compound & symmetry & case & method & remark & highest optical phonon frequency at Γ [cm^-1] \\
\hline
tetragonal Ru$_{3}$LiSi$_{2}$ & No. 123 & - & GGA-PBEsol & without LO-TO splitting & 489 \\
cubic perovskite strontium metasilicate & - & -2.4% uniaxial strain along [110] & r²SCAN & without LO-TO splitting & 687 \\
cubic aluminum orthoniobate & No. 216 & - & r²SCAN & without LO-TO splitting & 1043 \\
HgZn5S4Se2 & P3m1 & - & Stillinger-Weber (force field) & without LO-TO splitting & 456 \\
B2 RhIn & - & -2% biaxial strain in the (001) plane & r²SCAN & without LO-TO splitting & 182 \\
tetragonal MgAlGaSnAs$_{4}$ & No. 82 & at 3 GPa & HISS & without LO-TO splitting & 364 \\
Ca3Zn3S5Se & P3m1 & - & r²SCAN & without LO-TO splitting & 376 \\
monoclinic KSbS$_{2}$ & No. 15 & -1.5% uniaxial strain along [010] & r²SCAN & without LO-TO splitting & 334 \\